With r2SCAN+U, we obtain for HoFeO3 (Pnma) (remark: 4f moments left out) a log moment slope with log volume of 0.12 and a hydrostatic bulk modulus of 198 GPa.